First-principles data

orthorhombic Cs2O4Te (#62) by r²SCAN -> self-trapping energy of the electron polaron 0.89 eV, self-trapped electron level depth 2.95 eV
orthorhombic B4CoIr (#25), (1 1 0) surface plane by RPBE -> DFT-RPBE adsorption energy Ead of molecularly adsorbed CO2 -0.40 eV